Computed values

## IrWSe₄ in Cm
r²SCAN+rVV10 results
net magnetic moment μ: 0.00 μB per atom

## Ba3AlSn2 in Pnma
r²SCAN results
net magnetic moment μ: 0.00 μB per atom

## Ni5(TeO3)4Cl2 in C2/c
r²SCAN+U+rVV10 results
net magnetic moment μ: 0.00 μB per atom

## suzukiite (BaVSi₂O₇)
r²SCAN+U results
net magnetic moment μ: 0.00 μB per atom